Simulation summary

| formula | system | functional | remark | infrared intensity I⊥ (per cell, field perpendicular to the surface plane) [km/mol] |
|---|---|---|---|---|
| α-cristobalite SiO2(101) with a single-silanol density of 4.9 nm⁻² | band of the Si-O stretch of OH bonded to Si (mixed with the motion of the slab's own bonds; 5 modes per cell) at the reacting site after the step O-HfCl3* + Me2NNH2 → O-HfCl2(NHNMe2)* + HCl (earlier: HfCl4 binds at O-H and loses Cl as HCl), 1.6 nm² surface cell | DFT (PBEsol) | not checked against measurements; the product may have lower forms | 180 |